DFT results

coincidence interface of Cu(001) with TiN(001), matched at 13:9 surface cells, rotated by 33.7°, TiN strained by 1.5% and 1.5% / r²SCAN+rVV10 (remark: not checked against measurements; an idealized interface) / Wcl inside Cu (interfacial Cu layer stays attached): 3.42 J m⁻²